Computed values

crystal  symmetry  method  result
Br6K3Sn  R-3  r2SCAN+rVV10  nearest neighbours (Sn–Br) 2.63 Å; nearest neighbours (K–Br) 3.16 Å
Ca2Ir3Ga  R-3m  DFT (r2SCAN)  nearest neighbours (Ir–Ga) 2.59 Å; nearest neighbours (Ca–Ir) 3.02 Å
MgSb2Te4  R-3m  r2SCAN+rVV10  nearest neighbours (Mg–Te) 2.97 Å; nearest neighbours (Sb–Te) 2.98 Å
Rb2PbNp2Se6  C2/m  r2SCAN+rVV10  nearest neighbours (Np–Se) 2.84 Å; nearest neighbours (Pb–Se) 3.07 Å; nearest neighbours (Rb–Se) 3.42 Å
Y8AuAs3Te4  R-3m  r2SCAN+rVV10  nearest neighbours (Y–As) 2.87 Å; nearest neighbours (Y–Au) 2.88 Å; nearest neighbours (Y–Te) 3.12 Å
Au2P2Sb  C2/m  DFT (r2SCAN)  nearest neighbours (P–P) 2.20 Å; nearest neighbours (Au–P) 2.36 Å; nearest neighbours (Sb–P) 2.60 Å
La3SnO2  I4/mmm  DFT (r2SCAN)  nearest neighbours (La–O) 2.41 Å; nearest neighbours (La–Sn) 3.41 Å
In4LaSc2Y  R-3m  DFT (r2SCAN)  nearest neighbours (Sc–In) 3.14 Å; nearest neighbours (Y–In) 3.15 Å; nearest neighbours (La–In) 3.24 Å
Sr5La6Ta4O24  C2/c  DFT (r2SCAN)  nearest neighbours (Ta–O) 1.96 Å; nearest neighbours (La–O) 2.28 Å; nearest neighbours (Sr–O) 2.49 Å
AgO8RbS2  C2/m  DFT (r2SCAN)  nearest neighbours (S–O) 1.44 Å; nearest neighbours (Ag–O) 2.03 Å; nearest neighbours (Rb–O) 2.92 Å
Ba2ZnGa3  Cm  DFT (r2SCAN)  nearest neighbours (Ga–Ga) 2.73 Å; nearest neighbours (Zn–Ga) 2.79 Å; nearest neighbours (Ba–Ga) 3.28 Å; nearest neighbours (Ba–Zn) 3.29 Å
MoO(PO4)  Fdd2  r2SCAN+U  nearest neighbours (P–O) 1.53 Å; nearest neighbours (Mo–O) 1.71 Å
Hf6IrSb2  P-62m  DFT (r2SCAN)  nearest neighbours (Hf–Ir) 2.65 Å; nearest neighbours (Hf–Sb) 2.97 Å
LaPPd3  Aea2  DFT (r2SCAN)  nearest neighbours (Pd–P) 2.36 Å; nearest neighbours (La–Pd) 3.03 Å; nearest neighbours (La–P) 3.07 Å
Br7MnRb4  C2/m  r2SCAN+U+rVV10  nearest neighbours (Mn–Br) 2.47 Å; nearest neighbours (Rb–Br) 3.30 Å
Zr5RuSb3  P63/mcm  DFT (r2SCAN)  nearest neighbours (Zr–Ru) 2.65 Å; nearest neighbours (Zr–Zr) 2.94 Å; nearest neighbours (Zr–Sb) 3.01 Å
AuNb2Ru  P4/mmm  DFT (r2SCAN)  nearest neighbours (Nb–Nb) 2.85 Å; nearest neighbours (Ru–Au) 2.85 Å
C18H16N2  P2_1/c  r2SCAN+rVV10  nearest neighbours (C–H) 1.08 Å; nearest neighbours (C–N) 1.37 Å; nearest neighbours (C–C) 1.38 Å
BaF6Fe  I4/mmm  r2SCAN+U  nearest neighbours (Fe–F) 1.77 Å; nearest neighbours (Ba–F) 2.55 Å
PdCrTe3  R-3  DFT (r2SCAN)  nearest neighbours (Cr–Te) 2.72 Å; nearest neighbours (Pd–Te) 2.73 Å
Ag6InF12  R-3  DFT (r2SCAN)  nearest neighbours (In–F) 2.08 Å; nearest neighbours (Ag–F) 2.17 Å
Li4PmTb3Te8  R-3m  r2SCAN+rVV10  nearest neighbours (Li–Te) 3.01 Å; nearest neighbours (Tb–Te) 3.08 Å; nearest neighbours (Pm–Te) 3.13 Å
Br7Mn2Tl2  P-1  r2SCAN+U+rVV10  nearest neighbours (Mn–Br) 2.45 Å; nearest neighbours (Tl–Br) 2.86 Å
NaCa2MnBr8  P2/m  r2SCAN+U+rVV10  nearest neighbours (Mn–Br) 2.50 Å; nearest neighbours (Ca–Br) 2.84 Å; nearest neighbours (Na–Br) 2.88 Å